First-principles data

HfZr3Pt4Pd8 [I4/mmm] by DFT (r2SCAN) -> volumetric mass density 13.50 g cm⁻³, mean nearest-neighbour distance 2.809 angstrom, cell length a 7.956 angstrom, c 8.099 angstrom, average of the 12 shortest interatomic distances from the Hf site 2.826 angstrom
Zr4FePdP2 [Pm] by DFT-PBEsol -> volumetric mass density 7.213 g cm⁻³, mean nearest-neighbour distance 2.527 angstrom, cell length a 5.266 angstrom, cell parameter along the b axis 3.688 angstrom, c 7.450 angstrom, angle β between the conventional lattice vectors a and c 110.4 degrees
BaAg2 [Cmmm] by DFT-PBEsol -> volumetric mass density 6.924 g cm⁻³, mean nearest-neighbour distance 3.009 angstrom, cell length a 4.797 angstrom, cell parameter along the b axis 8.309 angstrom, c 4.248 angstrom, average of the 4 shortest interatomic distances from the Ag site 2.950 angstrom
ordered MgSb0.5As1.5 [Cmc21] by DFT (r2SCAN) -> volumetric mass density 3.965 g cm⁻³, mean nearest-neighbour distance 2.582 angstrom, cell length a 12.86 angstrom, cell parameter along the b axis 7.379 angstrom, c 6.975 angstrom, average of the 4 shortest interatomic distances from the As site 2.618 angstrom
C7H9NO2Se [P1] by r²SCAN+D3(BJ) -> volumetric mass density 1.859 g cm⁻³, mean nearest-neighbour distance 1.187 angstrom, cell length a 5.084 angstrom, cell parameter along the b axis 8.276 angstrom, c 9.849 angstrom, average of the 4 shortest interatomic distances from the Se site 1.737 angstrom
Fe4Ni2ZnGa [P-4m2] by DFT-PBEsol -> volumetric mass density 8.755 g cm⁻³, mean nearest-neighbour distance 2.446 angstrom, cell length a 3.993 angstrom, c 5.660 angstrom, average of the 14 shortest interatomic distances from the Zn site 2.610 angstrom
C6H11NSe5 [P1] by r²SCAN+D3(BJ) -> volumetric mass density 2.791 g cm⁻³, mean nearest-neighbour distance 1.268 angstrom, cell length a 6.349 angstrom, cell parameter along the b axis 6.789 angstrom, c 7.423 angstrom, average distance from the Se site to the atoms in its nearest-neighbour shell 1.620 angstrom
InMnVF6 [P-31c] by DFT (r2SCAN) -> volumetric mass density 3.746 g cm⁻³, mean nearest-neighbour distance 2.059 angstrom, cell length a 5.503 angstrom, c 11.31 angstrom
Mo4AlSn [I422] by DFT (r2SCAN) -> volumetric mass density 8.660 g cm⁻³, mean nearest-neighbour distance 2.452 angstrom, cell length a 6.252 angstrom, c 5.195 angstrom, average of the 5 shortest interatomic distances from the Mo site 2.683 angstrom
Li4Ga2Al2Se3S5 [P1] by DFT-PBEsol -> volumetric mass density 3.043 g cm⁻³, mean nearest-neighbour distance 2.337 angstrom, cell length a 6.559 angstrom, cell parameter along the b axis 6.588 angstrom, c 8.066 angstrom, average of the 4 shortest interatomic distances from the Ga site 2.347 angstrom
Sc2YAlO6 [R-3] by DFT (r2SCAN) -> volumetric mass density 4.251 g cm⁻³, mean nearest-neighbour distance 1.995 angstrom, cell length a 5.475 angstrom, c 13.62 angstrom, average of the 6 shortest interatomic distances from the Sc site 2.155 angstrom
InLaGe2O7 [C2/m] by DFT-PBEsol -> volumetric mass density 5.563 g cm⁻³, mean nearest-neighbour distance 1.847 angstrom, cell length a 11.07 angstrom, cell parameter along the b axis 8.883 angstrom, c 7.123 angstrom, angle β between the conventional lattice vectors a and c 119.4 degrees
AlS [P63/mmc] by rev-vdW-DF2 -> volumetric mass density 2.248 g cm⁻³, mean nearest-neighbour distance 2.321 angstrom, cell length a 3.569 angstrom, c 15.81 angstrom, average of the 4 shortest interatomic distances from the Al site 2.388 angstrom
Sr2CuF8 [C2/m] by DFT (r2SCAN) -> volumetric mass density 3.992 g cm⁻³, mean nearest-neighbour distance 2.033 angstrom, cell length a 9.922 angstrom, cell parameter along the b axis 7.503 angstrom, c 4.651 angstrom, angle β between the conventional lattice vectors a and c 110.1 degrees
Cs3Na3Bi2 [P3m1] by hybrid DFT (HSE06) -> volumetric mass density 3.974 g cm⁻³, mean nearest-neighbour distance 3.503 angstrom, cell length a 5.697 angstrom, c 13.16 angstrom, average distance from the Na site to the atoms in its nearest-neighbour shell 3.754 angstrom
CrPt4RhP [P4/mmm] by DFT-PBEsol -> volumetric mass density 15.80 g cm⁻³, mean nearest-neighbour distance 2.513 angstrom, cell length a 3.863 angstrom, c 6.804 angstrom, average of the 12 shortest interatomic distances from the Rh site 2.733 angstrom
V8Nb [I4/mmm] by DFT (r2SCAN) -> volumetric mass density 6.664 g cm⁻³, mean nearest-neighbour distance 2.534 angstrom, cell length a 9.096 angstrom, c 3.014 angstrom, average of the 8 shortest interatomic distances from the Nb site 2.700 angstrom
Pd2AgS4 [P2/m] by DFT (r2SCAN) -> volumetric mass density 5.515 g cm⁻³, mean nearest-neighbour distance 2.387 angstrom, cell length a 6.271 angstrom, cell parameter along the b axis 7.167 angstrom, c 6.772 angstrom, angle β between the conventional lattice vectors a and c 117.4 degrees
NaLuTe2 [P3m1], 25% unlike-species pairs, P3m1 ordering by DFT (r2SCAN) -> volumetric mass density 6.200 g cm⁻³, mean nearest-neighbour distance 3.059 angstrom, cell length a 4.173 angstrom, c 32.19 angstrom
MgHg4S3Se2 [R3m] by DFT (r2SCAN) -> volumetric mass density 6.723 g cm⁻³, mean nearest-neighbour distance 2.562 angstrom, cell length a 4.226 angstrom, c 51.77 angstrom, average of the 4 shortest interatomic distances from the Hg site 2.613 angstrom
In3S4 [Fd-3m], -1% equibiaxial strain in (001) by DFT (r2SCAN) -> volumetric mass density 4.676 g cm⁻³, mean nearest-neighbour distance 2.581 angstrom, minimum first-shell distance around S 2.549 angstrom, longest S–X distance (X = first-shell neighbor) 2.687 angstrom, out-of-plane strain normal to (001) 1.477 %
pyrite-type PbO2 [Pa-3], +4.5% uniaxial strain along [001] by DFT (r2SCAN) -> volumetric mass density 10.07 g cm⁻³, mean nearest-neighbour distance 2.175 angstrom, minimum first-shell distance around O 2.175 angstrom, longest O–X distance (X = first-shell neighbor) 2.252 angstrom, mean transverse strain ε_trans -1.453 %; vs experimental value: unstrained PbO2 (P42/mnm): density 9640 kg/m³, or 9.64 g/cm³ (298 K)
Sb2O5 [Pbam] by DFT (r2SCAN) -> volumetric mass density 6.309 g cm⁻³, mean nearest-neighbour distance 1.943 angstrom, cell length a 6.237 angstrom, cell parameter along the b axis 7.282 angstrom, c 3.749 angstrom, shortest Sb nearest-neighbor distance 1.906 angstrom; vs experimental value: Sb2O5 (C2/c): density 6.7 g/cm³
KRbCd2Ru2Cl12 [C2] by DFT (r2SCAN) -> volumetric mass density 3.115 g cm⁻³, mean nearest-neighbour distance 2.488 angstrom, cell length a 15.48 angstrom, cell parameter along the b axis 11.34 angstrom, c 6.546 angstrom, angle β between the conventional lattice vectors a and c 114.9 degrees
InS [P63/mmc] by rev-vdW-DF2 -> volumetric mass density 4.559 g cm⁻³, mean nearest-neighbour distance 2.543 angstrom, cell length a 3.893 angstrom, c 16.31 angstrom, average of the 4 shortest interatomic distances from the In site 2.609 angstrom; vs experimental value: InS (Pnnm): density 5.18 g/cm³
MoCr4Al [F-43m] by DFT (r2SCAN) -> volumetric mass density 7.234 g cm⁻³, mean nearest-neighbour distance 2.511 angstrom, cell length a 6.723 angstrom, average of the 16 shortest interatomic distances from the Mo site 2.818 angstrom
Ru3Co [Imm2] by DFT (r2SCAN) -> volumetric mass density 11.70 g cm⁻³, mean nearest-neighbour distance 2.578 angstrom, cell length a 2.686 angstrom, cell parameter along the b axis 8.365 angstrom, c 4.576 angstrom, average of the 12 shortest interatomic distances from the Co site 2.626 angstrom
Ba2MgCdAs4 [I-4m2] by DFT (r2SCAN) -> volumetric mass density 5.446 g cm⁻³, mean nearest-neighbour distance 2.948 angstrom, cell length a 4.255 angstrom, c 23.95 angstrom, average of the 8 shortest interatomic distances from the Cd site 2.859 angstrom
PbBi3Fe3TiO12 [R3] by hybrid DFT (HSE06) -> volumetric mass density 8.128 g cm⁻³, mean nearest-neighbour distance 1.990 angstrom, cell length a 5.596 angstrom, c 28.06 angstrom, average of the 12 shortest interatomic distances from the Pb site 2.869 angstrom
TiCr5Tl2 [P-4m2] by DFT (r2SCAN) -> volumetric mass density 10.12 g cm⁻³, c 4.686 angstrom, average of the 12 shortest interatomic distances from the Tl site 2.748 angstrom
BeSiSb2 [Aem2] by DFT (r2SCAN) -> volumetric mass density 4.711 g cm⁻³, mean nearest-neighbour distance 2.479 angstrom, cell length a 8.254 angstrom, cell parameter along the b axis 8.253 angstrom, c 11.62 angstrom
In5GaN3As3 [Cm] by DFT (r2SCAN) -> volumetric mass density 6.169 g cm⁻³, mean nearest-neighbour distance 2.250 angstrom, cell length a 16.69 angstrom, cell parameter along the b axis 3.901 angstrom, c 7.739 angstrom, angle β between the conventional lattice vectors a and c 103.3 degrees